DFT results

- Au4MgSr2Si3 (P-4m2), Ga substitutional on Si (GaSi) (4-fold site), sublattice concentration 1/12: HSE06 density of states within about 0.4 eV of the Fermi level 0.328 states/eV per atom
- Hg3Cd2S3Se2 (Imm2), (010)-oriented surface, d_slab = 6.3 Å: HSE06 computed band gap 1.64 eV
- MoV2TiO10 (P4), neutral F in an interstitial position (F_i), 28-atom simulation cell, with respect to the elemental phases: PBEsol (remark: doubtful) formation energy -0.75 eV
- CdZn4O5 (Imm2), As substituting for O (next to 2 Cd and 2 Zn), 1 in 15: MGGAC net spin moment of the cell 1 μB, largest spin moment on one atom 0.324 μB
- Hg2AgBS4 (Pmn21), Cl substitutional on S (ClS) (site 3 of 3), sublattice concentration 1/16: PBEsol substitution energy 0.52 eV
- Zn4SSe3 (P3m1), (11-20) surface, 9.8 Å film: HSE06 computed band gap 3.10 eV
- InCuSrS3 (Cmcm), Br substitutional on S (BrS) (5-fold site), sublattice concentration 1/18: r2SCAN+SOC (remark: doubtful: it includes the strain energy of another functional's geometry) substitution energy 0.31 eV
- Ca3Ag2 (P4/mbm), (101) surface, 11.4 Å film: MS0 (remark: doubtful: it includes the strain energy of another functional's geometry) surface energy 0.73 J/m²